{"formula": "CuNi2Mn3(PO4)6", "sg": "P1, #1", "xc": "r2SCAN+U", "total magnetic moment per atom [Bohr magnetons per atom]": 0.33}